* monoclinic hafnium oxide, niobium–zirconium defect pair (Nb_Hf–Zr_Hf), charge 0, spin 1/2, about C1 symmetry, nucleus: Hf with 7 O at 2.05 to 2.24 Å, 3.39 Å from the atom with the most spin: HSE (remark: hardly checked against measurements for such a metal; the isotropic part lacks core polarization) isotropic hyperfine coupling constant of ¹⁷⁷Hf 6.03 MHz, ¹⁷⁷Hf dipolar HFC A_dip (A∥ = A_iso + 2A_dip) 0.49 MHz